Calculated properties

* MoSi (space group P4/nmm): PBEsol electronic density of states near the Fermi level (within about 0.2 eV) 0.353 states/eV per atom, GH 155.8 GPa, polycrystalline Young's modulus (Hill) 382.8 GPa, elastic stiffness constant C11 361.5 GPa, elastic stiffness constant C12 159.4 GPa, elastic stiffness constant C13 164.8 GPa